With r²SCAN, we obtain for ZnGa2SnN4 (space group I-42m) (temperature: 300) a lattice contribution to the c-axis thermal conductivity at room temperature from Boltzmann transport theory at the r2SCAN level of 74.49 W/(m·K).

Calculations on Cs₃TlI₄ (space group Im3̄m) with HSE yield a calculated bandgap energy of 3.61 eV.

Calculations on CsLuHgTe₃ (space group Cmcm) with HSEsol yield a static dielectric constant κ of 13.3.

Calculations on Ge₂TeSe (space group R3m) (temperature: 900, bands: hse06, carriers: electrons, doping: 19) with r2SCAN's bands fitted to HSE06's (with spin-orbit coupling) yield a band gap used in the calculation (HSE06 with spin-orbit coupling) of 0.62 eV.

With r2SCAN+U, we obtain for Mg₁₁NiO₁₂ (space group P4/mmm) a G-modulus of 133 GPa and a modulus of elasticity of 316 GPa.

With r²SCAN, we obtain for NbMoN (space group P4/mmm) an E_f of -0.78 eV atom⁻¹.

Calculations on MgIn₂SiP₄ (space group I4̄2m) (bands: hse06, direction: fastest, kelvin: 300, field: 100, length: 50) with ensemble Monte Carlo (on r2SCAN's valleys corrected by HSE06) yield a MC-simulated electron mobility μ_n along the applied field of 530 cm² V⁻¹ s⁻¹.

Calculations on SnTa₂MoSe₃S₃ (space group P1̄) with r²SCAN yield a total magnetic moment per atom of 0.00 μB/atom.